Calculated properties

According to DFT-r2SCAN, BaPb3S4 (Cmmm) (-1.6% strain applied along the [010] axis) has a longest Pb bond length in the first coordination shell of 3.053 Å and a ⟨ε_⊥⟩ of 0.201 %. According to DFT-r2SCAN, BaPbLu4O8 (Amm2) ((001)-plane biaxial strain: +3%) has a longest Pb bond length in the first coordination shell of 2.388 Å and a strain along the (001) plane normal of -2.445 %. According to DFT-r2SCAN, In2PbBr2I2 (C2/m) ((100)-plane biaxial strain: +1.6%) has a longest Pb bond length in the first coordination shell of 3.233 Å and a strain along the (100) plane normal of -1.637 %. At the DFT-r2SCAN level, CaPtPb2O6 (Cmmm) (P = 5 GPa) shows a longest Pb bond length in the first coordination shell of 2.211 Å and a relative change in volume ΔV/V_0 of -3.461 %. At the DFT-r2SCAN level, Sr3PbO4 (Amm2) ((100)-plane biaxial strain: +3%) shows a longest Pb bond length in the first coordination shell of 3.087 Å and a strain along the (100) plane normal of -1.635 %. According to DFT-r2SCAN, PbO2 (C2/m) (+1% uniaxial strain along [010]) has a longest Pb bond length in the first coordination shell of 2.218 Å and a ⟨ε_⊥⟩ of -0.454 %. According to DFT-r2SCAN, PbSi5 (C2/m) ((001)-plane biaxial strain: +2.4%) has a longest Pb bond length in the first coordination shell of 2.686 Å and a strain along the (001) plane normal of -1.044 %. According to DFT-r2SCAN, Pb2Ti3O8 (C2/m) ((010)-plane biaxial strain: +1.5%) has a longest Pb bond length in the first coordination shell of 2.350 Å and a strain along the (010) plane normal of -0.794 %. At the DFT-r2SCAN level, cotunnite-type PbBr2 (P = 6 GPa) shows a longest Pb bond length in the first coordination shell of 3.111 Å and a relative change in volume ΔV/V_0 of -14.97 %. According to r2SCAN+rVV10, PbO (Pnma) ((100)-plane biaxial strain: -1%) (remark: doubtful) has a longest Pb bond length in the first coordination shell of 2.368 Å. According to DFT-r2SCAN, orthorhombic CsPbBr3 (+1.2% strain applied along the [100] axis) has a longest Pb bond length in the first coordination shell of 3.240 Å and a ⟨ε_⊥⟩ of -0.384 %. At the DFT-r2SCAN level, CaZrPbO5 (P-1) (+1.2% uniaxial strain along [100]) shows a longest Pb bond length in the first coordination shell of 2.423 Å and a ⟨ε_⊥⟩ of -0.394 %. According to DFT-r2SCAN, Pb3SnS4 (C2/m) ((001)-plane biaxial strain: +0.75%) has a longest Pb bond length in the first coordination shell of 3.012 Å and a strain along the (001) plane normal of -0.531 %. According to DFT-HSE06, Pb3Sn3SeS5 (Cm) ((100)-plane biaxial strain: -1.5%) has a longest Pb bond length in the first coordination shell of 2.818 Å and a strain along the (100) plane normal of 0.905 %. According to DFT-r2SCAN, Pb4STe3 (C2/m) (+0.75% uniaxial strain along [010]) has a longest Pb bond length in the first coordination shell of 3.271 Å and a ⟨ε_⊥⟩ of -0.236 %. At the DFT-r2SCAN level, BaPb2F6 (Immm) (P = 2.5 GPa) shows a longest Pb bond length in the first coordination shell of 2.559 Å and a relative change in volume ΔV/V_0 of -3.192 %. At the DFT-r2SCAN level, Sn4PbS2Se3 (Imm2) (P = 1 GPa) shows a longest Pb bond length in the first coordination shell of 3.085 Å and a relative change in volume ΔV/V_0 of -2.585 %. According to DFT-r2SCAN, cotunnite (PbCl2) (Pnma) (P = 2 GPa) has a longest Pb bond length in the first coordination shell of 3.033 Å and a relative change in volume ΔV/V_0 of -5.699 %. According to DFT-r2SCAN, Cs2PbBr4 (C2/m) (-2% biaxial strain in the (010) plane) has a longest Pb bond length in the first coordination shell of 3.077 Å and a strain along the (010) plane normal of 1.827 %. According to r2SCAN+rVV10, Pb3CdSSe3 (Imm2) (+0.5% biaxial strain in the (001) plane) has a longest Pb bond length in the first coordination shell of 3.051 Å and a strain along the (001) plane normal of -0.256 %. According to DFT-r2SCAN, Pb3Ge5 (Amm2) ((010)-plane biaxial strain: +1.5%) has a longest Pb bond length in the first coordination shell of 2.915 Å and a strain along the (010) plane normal of -1.304 %. At the DFT-r2SCAN level, MgZnPbSnS4 (P2/m) (+1.2% strain applied along the [010] axis) shows a longest Pb bond length in the first coordination shell of 2.948 Å and a ⟨ε_⊥⟩ of -0.394 %.